1. HfPd6Zn5 [Cmmm], (010) surface, 18.1 Å film: DFT (r2SCAN) density of states within about 0.2 eV of the Fermi level 0.442 states/eV per atom
2. Ga6AlAs4Sb3 [Cm], neutral Ga-on-As antisite (site 1 of 4), 42-atom cell: DFT (PBEsol) (remark: doubtful: the moment doesn't fit the electron count, so bands are partly filled on this k-mesh) net spin moment of the cell 0.743 μB, largest spin moment on one atom 0.071 μB